Computed values

According to PET-MAD-S 1.6 (machine-learned potential), Ba2LaZrO6 (C2/m) (under an applied pressure of 12 GPa) (remark: without LO-TO splitting) has a highest-frequency Γ mode without LO–TO splitting of 721 cm^-1.
At the rVV10 level, TiWS2Te2 (P-6m2) (-2% uniaxial strain along [11-20]) shows a largest on-site spin moment of 0.126 μ_B, a strain energy of 2.251 meV atom⁻¹ and a tension-positive uniaxial stress of -1.525 GPa.
According to PET-OMAD-S+D3(BJ) (machine-learned potential), BeHg2Zn2Se5 (I-4m2) ([100] axis strained by +2.4%, remaining dimensions unchanged) has a strain energy of 3.990 meV atom⁻¹ and a tension-positive uniaxial stress of 2.313 GPa.
According to PET-MAD-S 1.6 (machine-learned potential), In2Ga5AlAs8 (P3m1) has a volume of 24.2 Å^3/atom.
According to HSE06 hybrid DFT, La2TiInO6 (R-3) has a mass per unit volume of 6.760 g/cm^3, a mean NN distance of 2.115 angstrom, an a-axis length of 5.809 angstrom, a lattice constant c of 13.53 angstrom and a mean distance between the titanium site and the 6 closest atoms of 2.041 angstrom.
According to vdW-DF-cx, L10 iron platinum (remark: without LO-TO splitting) has a highest-frequency Γ mode without LO–TO splitting of 257 cm^-1.
At the PET-OMat-S+D3(BJ) (machine-learned potential) level, Li2TeIBr5 (Cm) (-2% uniaxial strain along [100]) shows a strain energy of 1.261 meV atom⁻¹ and a tension-positive uniaxial stress of -0.703 GPa.
According to PBEsol+DMFT, Co2TiSi2 (I4/mmm) has a maximum dynamically screened moment of a d shell in the paramagnetic state of 0.151 μ_B, a max. instantaneous d moment of 1.625 μ_B and a mass enhancement m*/m of 1.261.
At the PET-MAD-S 1.6+D3(BJ) (machine-learned potential) level, pyrite-type PbO2 (Pa-3) (+3% shear strain between [110] and [001]) shows a strain energy of 2.682 meV atom⁻¹ and a shear component of the stress tensor of 2.273 GPa.
According to r2SCAN+D3(BJ), Hg2AsI2 (P-1) (lattice fixed to that of Hg2SbI2) has a softest optical mode frequency at q = 0 (negative if unstable) of 23.49 cm^-1.
At the r2SCAN+rVV10 level, beta-beryllia (under biaxial strain of +1% in the (110) plane) shows a strain energy of 1.754 meV atom⁻¹ and an average in-plane stress (tensile positive) of 4.836 GPa.
At the BLYP level, Bi2Se3 (bismuth triselenide) (P21/m) (under biaxial strain of -1.5% in the (100) plane) shows a strain energy of 2.248 meV atom⁻¹ and an average in-plane stress (tensile positive) of -0.664 GPa.
According to HSE06 hybrid DFT, CaMg3Sb2N6 (P1) has a calculated minimum direct band gap of 2.677 eV.
According to r2SCAN+D3(BJ)-ATM, ordered InP0.125As0.875 (R3m) (remark: doubtful: it includes the strain energy of another functional's geometry) has a ΔHf of -0.37 eV atom⁻¹.
At the HSE06 hybrid DFT level, ordered Rb0.25Li1.75O (P-43m) shows a mass per unit volume of 2.602 g/cm^3, a mean NN distance of 2.097 angstrom, an a-axis length of 5.019 angstrom, an average distance from Li to its 4 nearest neighbors of 2.148 angstrom and an average distance from Rb to its 4 nearest neighbors of 2.421 angstrom.
According to PET-OMat-S (machine-learned potential), Ti2Ru4NiAl3 (P4mm) has a bulk modulus K of 189 GPa.